Within r²SCAN on HSE06 geometries, the Zn<sub>Si</sub>-Cu<sub>i</sub> associate in diamond cubic silicon (Fd-3m) (charge +1, spin 1, about C3v symmetry, nucleus: Si with 4 Si at 2.36 to 2.37 Å, 3.79 Å from the atom with the most spin, mean of 6 alike) (remark: the ground state is unsure; probably depends on the cell's size; the isotropic part lacks core polarization) is found to have an isotropic ²⁹Si hyperfine coupling a of -5.97 MHz and an axial ²⁹Si hyperfine coupling b (A∥ = a + 2b) of -2.03 MHz. B on Si's site next to P on Si's site in beta-Si3N4 (P63/m) (charge +1, spin 1/2, about C1 symmetry, nucleus: Si with 4 N at 1.71 to 1.82 Å, 1.82 Å from the atom with the most spin) was studied in HSE (remark: the isotropic part lacks core polarization), where its isotropic ²⁹Si hyperfine coupling a equals 26.0 MHz and its axial ²⁹Si hyperfine coupling b (A∥ = a + 2b) equals 0.29 MHz. Within DD-PBE0 on HSE06 geometries, a vacancy of C next to a vacancy of C in 3C-SiC (F-43m) (3C polytype, charge +1, spin 1/2, about Cs symmetry, nucleus: Si with 4 C at 1.88 to 1.90 Å, 3.06 Å from the atom with the most spin, mean of 2 alike) (remark: the isotropic part lacks core polarization) is found to have an isotropic ²⁹Si hyperfine coupling a of -7.76 MHz and an axial ²⁹Si hyperfine coupling b (A∥ = a + 2b) of -1.22 MHz.